First-principles data

When Eu2 H5 in I4_1/amd is calculated with DFT (r2SCAN), the energy of formation is -0.6 eV per atom.
We ran DFT (r2SCAN) on Al4 Au1 Er1 Si2 in R-3m and found that its energy of formation is -0.4 eV per atom.
We ran r2SCAN+rVV10 on Cu2 Hg1 Sn1 Te4 in I-42m and found that its net moment is 0.0 μB per atom.
When a (10-14)-oriented K1 O2 Sc1 surface in R-3m is calculated with r2SCAN+rVV10, the semilocal electron affinity is 0.20 eV and the semilocal ionisation energy is 4.35 eV.
When cesium germanium iodide in R3m is calculated with r2SCAN+rVV10, the shear modulus is 9 GPa and the Young's modulus is 22 GPa.
We ran DFT (r2SCAN) on silver thiophosphate in Pmn2_1 and found that its bulk modulus is 44 GPa.
We ran an optimally tuned hybrid with spin-orbit coupling on Al1 Cu2 In1 S3 Se1 in P1 and found that its calculated band gap is 2.2 eV.
When a (201)-oriented Cu2 Ho2 Zn1 surface in P4/mbm is calculated with DFT (r2SCAN), the work function is 3.6 eV.
When a (01-15)-oriented Hf2 N2 Zr1 surface in R-3m is calculated with r2SCAN+rVV10, the surface energy is 2.0 J/m².
We ran DFT (r2SCAN) on E-type gadolinium pyrosilicate in Pnma (remark: the magnetic order is undecided) and found that its largest atomic moment is 6.85 μB, its magnetisation is 0.00 T and its lead of parallel spins over the best other order is -1 meV per magnetic atom.
When Nb2Te in P4/nmm is calculated with vdW-DF3-opt2, the energy of formation is -0.3 eV per atom.
When a (100)-oriented Ag2 S1 Sn1 Te2 surface in Cmc2_1 is calculated with HSE06, as a correction to r2SCAN+rVV10, the ionisation energy by HSE06 at the most stable face is 5.21 eV and the electron affinity by HSE06 is 4.50 eV.
We ran r2SCAN+rVV10 on Ba1 P3 in P2_1/c and found that its density is 3.83 g/cm³, its energy above competing phases is 12 meV/atom and its cohesive energy is 4.05 eV/atom.
When Mo1 Nb2 Si1 in P4_2/nbc (no spin) is calculated with DFT (r2SCAN), the volume is 16 Å³ per atom.
We ran the study of adsorption in HSE06 (starting from r2SCAN's structures) on a (001)-oriented Cu1 Mg1 Zr2 surface in P4/mmm and found that its adsorption energy of H by HSE06 is -0.92 eV, its adsorption energy of S by HSE06 is -4.14 eV and its adsorption energy of H less that of S by HSE06 is 3.21 eV.
We ran DFT (PBEsol) on a (111)-oriented C15 Laves phase CeIr2 surface and found that its work function is 3.3 eV.